Computed values

r²SCAN gives BaIn2Se4 (Cccm) a ΔEf of -1.26 eV per atom.
GGA-PBE gives eta2-CuAl a ΔEf of -0.22 eV per atom. Measurements on it find a formation enthalpy of -39.9 kJ/mol (η2).
r2SCAN+rVV10 gives RbK3Cl4 (No. 87) a ΔEf of -2.25 eV per atom.
r²SCAN predicts that V2BeB2 (No. 127) has a ΔEf of -0.60 eV per atom.
r2SCAN+rVV10 predicts that Cs3Bi2Br9 (No. 160) has a ΔEf of -1.43 eV per atom.
GGA-PBE predicts that LaB2C2 (P4/mbm) has a ΔEf of -0.44 eV per atom.
GGA-PBE gives Mo3Ni6Cu (No. 47) a ΔEf of -0.04 eV per atom.
GGA-PBE gives NbNiB (F-43m) a ΔEf of -0.22 eV per atom.
r2SCAN+U predicts that AgNiF3 (No. 148) has a ΔEf of -1.83 eV per atom.
GGA-PBE gives CuBrCl8 (No. 1) a ΔEf of -0.12 eV per atom.
r2SCAN+rVV10 gives TaOCl2 (Pmmn) a ΔEf of -2.16 eV per atom. When TaOCl2 (phase not stated) is measured, the formation enthalpy is -188 kcal/mol (298 K).
r2SCAN+rVV10 gives FeWN2 (No. 194) a ΔEf of -0.39 eV per atom.